Simulation summary

transition-state theory on rev-vdW-DF2//r²SCAN+rVV10 (no better than guessing on published processes) gives the initial uptake of MoO2Cl2 after the inhibitor pyridine (100 Pa; a layer with a one-molecule gap in each cell wherever it stays) on pristine TiN(100) against an amorphous HfO<sub>2</sub> surface carrying 6.7 OH groups per nm² (partial pressure of the precursor: 10 Pa) (remark: this method missed its lab check on sticking probabilities; first steps on ideal surfaces, not a film's selectivity; one patch of a glass that a learned potential made; the limits are for a further step that takes 1 s or no time; this approach missed its lab check on selectivity; uptake on TiN(100) is rough) a lower limit of log10 of the uptake rate on TiN(100) over that on HfO<sub>2</sub> at 250 °C of -4.6, a lower limit of log10 of the uptake rate on TiN(100) over that on HfO<sub>2</sub> at 400 °C of -7.6, an upper bound on log10(r_TiN(100)/r_HfO<sub>2</sub>) at 250 °C of 0.0 and an upper bound on log10(r_TiN(100)/r_HfO<sub>2</sub>) at 400 °C of 0.1.